DFT results

Crystal & Symmetry & Functional & Remark & net magnetization [μB/atom] \\
\hline
Bi6VO12 & R-3 & DFT-r2SCAN & - & 0.00 \\
Ni$_2$Gd$_3$Si$_2$N$_3$ & I4/mmm & DFT-r2SCAN & the magnetic order is undecided & 0.00 \\
Au-Bi compound AuBi$_2$ & P$\bar{3}$m1 & r²SCAN+D4 & - & 0.00 \\
cobalt gallium germanide (Co$_4$Ga$_3$Ge) & Im$\bar{3}$m & DFT-r2SCAN & the magnetic order is undecided & 0.00 \\
zinc indium telluride (Zn$_5$In$_2$Te$_8$) & I$\bar{4}$m2 & DFT-r2SCAN & - & 0.00 \\
Ba8SrAu4ReO16 & Pm & DFT-r2SCAN & the magnetic order is undecided & 0.03 \\
Ca2GeO4 & Pnma & r²SCAN+rVV10 & - & 0.00 \\
Sr$_2$PbAs$_2$O$_8$ & R$\bar{3}$m & DFT-PBEsol & - & 0.00 \\
Dy4SnTe3 & I4/mmm & DFT-r2SCAN & 4f moments left out & 0.00 \\
scandium telluride (ScTe$_2$) & P$\bar{3}$m1 & vdW-DF3-opt2 & - & 0.00 \\
Pr-Mg-Rh compound Pr$_4$Mg$_3$Rh$_2$ & P2/m & DFT-r2SCAN & 4f moments left out & 0.00 \\
In$_2$Ba$_3$O$_5$Te & P4/mmm & DFT-r2SCAN & - & 0.00 \\